Simulation summary

cyclo[C(CHC)CHCHCHCH]_ad → CHCHC(CHC)CHCH_ad on the (0001) surface of Co was studied in optB88-vdW//rev-vdW-DF2 (remark: the same calculation in rev-vdW-DF2 missed its lab check), where its activation energy from the adsorbed reactant equals 0.94 eV. Within transition-state theory on HSE06-D3(BJ)//r²SCAN+rVV10, the reaction O-H* + Hf(NMe2)4 → O-Hf(NMe2)3* + HNMe2 (Hf(NMe2)4 = tetrakis(dimethylamido)hafnium) at a full inhibitor layer of aniline (bound by aniline + OH* → C6H6N* + H2O; 4.3 per nm²), less one molecule per cell, on amorphous InGaZnO₄ with 6.9×10¹⁴ OH/cm² (in-plane cell area 1.16 nm², pressure of the gas 10 Pa) (remark: not checked against measurements; one patch of a glass that a learned potential made; the slab has a lower form; with estimated vibrations) is found to have a log10 of the net turnover frequency in s⁻¹ at 150 °C, neglecting competing reactions of -8.4, a log10 of the net turnover frequency in s⁻¹ at 250 °C, neglecting competing reactions of -8.0 and a log10 of the net turnover frequency in s⁻¹ at 350 °C, neglecting competing reactions of -7.7. Within transition-state theory on optB88-vdW//r²SCAN+rVV10, the reaction MoCl5 → MoCl4* + Cl* at a full inhibitor layer of butylphosphonic acid (bound by BuPO3H2 + OH* → PC4H10O3* + H2O; 3.4 per nm²), less one molecule per cell, on amorphous TiO₂ with 4.1×10¹⁴ OH/cm² (in-plane cell area 1.46 nm², pressure of the gas 10 Pa) (remark: not checked against measurements; from a constrained structure, not a true saddle; one patch of a glass that a learned potential made; the reference layer relaxed to a lower form; with estimated vibrations) is found to have a log k (base 10, k in s⁻¹) for the surface reaction from the adsorbed state at 400 °C of 2.9. interstitial H in amorphous In-Ga-Zn oxide (In:Ga:Zn = 1:4:1) was studied in HISS (remark: a learned potential made the glass; not checked against measurements; in r2SCAN it would probably ionise first at some sites), where its SD over sites of the lowest one-hop barrier, H moving among the metal atoms, q = -1 equals 0.46 eV. antipolar o-HfO₂ (Pbca) with 3.12% Ca cation substitution compensated by 1.56% vacancies on the O sublattice (film constrained in plane to the (001) net of the polar phase, biaxially strained by -2%, own lowest-energy orientation, alloy modeled by one Hf₃₁CaO₆₃ SQS) was studied in DFT (LDA) (remark: not checked against measurements), where its shortest axis of the pseudocubic unit cell equals 4.881 angstrom, its intermediate axis length of the pseudocubic unit cell equals 5.082 angstrom and its longest cell edge in the pseudocubic setting equals 5.192 angstrom. The reaction SiHCl3 → SiHCl2* + Cl* on adsorbate-free Ge(100) with p(2×2) dimer buckling (A = 1.28 nm² per cell) was studied in rev-vdW-DF2//r²SCAN+rVV10 (remark: not checked against measurements), where its ΔE_rxn (separated reactants → adsorbed products) equals -1.36 eV. neutral Si–N hydrolysis of Si(NHSiH₃)F₂-NHSiH₃ (Si3N4 cluster model) in water (neat H₂O, associative path, 3 added explicit H₂O) was studied in ωB97M-V/SMD//B3LYP-D4 (remark: this method missed its lab check), where its E_el(INT3, adduct) − E_el(separated reactants) equals -60.9 kJ/mol, its electronic energy of the fourth transition structure (breaking of the Si–N bond) measured from the reactants at infinite separation equals -45.9 kJ/mol and its electronic energy of the product complex relative to the isolated reactants equals -86.4 kJ/mol. polar orthorhombic (Pca21) Hf0.5Zr0.5O2 with Ga on 6.25% of the cation sites and F on 3.12% of the anion sites (stress-free, one quasi-random Hf15Zr15Ga2O62F2 cell, uniform polarization reversal with oxygen crossing the cation planes, through Pbcm) was studied in DFT-r2SCAN (remark: the same calculation in r2SCAN+rVV10 missed its lab check; real films switch at far lower fields), where its intrinsic coercive field from max. dE/dP along the path, forward switching equals 13.4 MV/cm and its intrinsic coercive field for backward switching, from the steepest slope of the energy path equals 13.7 MV/cm. Within DFT-r2SCAN, interstitial Mo in amorphous Al₂O₃ (q = +1, ensemble mean over amorphous models, lowest-energy site in each) (remark: a learned potential made the glass) is found to have a Bader charge of Mo of 0.82 e and a spin moment of the whole cell (N↑ − N↓) of 3.5 Bohr magnetons. Within DFT-HSE06, an As atom (bonded to 4 In at 2.63 to 2.64 Å; 8.2 Å into the InAs from the interface) in a stack of Al₂O₃ on the In-terminated (001) face of InAs (remark: one small model of the interface) is found to have a ground-state IAO charge of As of -0.26 e. O adatom on OH/H-terminated GaAs(110) (one OH per top Ga, one H per top As) (coverage 0.74 per nm², reacted: OH (with H from the surface, on As)) was studied in ωB97M-V//r²SCAN+rVV10 (remark: not checked against measurements; the surface is metastable, as it has a lower form; other products may be lower), where its reactive adsorption energy from the gas (negative if exothermic) equals -5.06 eV. The reaction Sn (adatom) + Al (top layer) → Sn (top layer) + Al (adatom) (an adatom's exchange into the top layer) on clean AlAs (110) facet (A = 1.36 nm² per surface cell) was studied in transition-state theory on RPBE//r²SCAN+rVV10 (remark: not checked against measurements; a structure isn't fully relaxed), where its log10 of the rate constant in s⁻¹ at 400 °C equals 2.5, its log10 of the rate constant in s⁻¹ at 550 °C equals 4.4 and its log10 of the rate constant in s⁻¹ at 700 °C equals 5.7.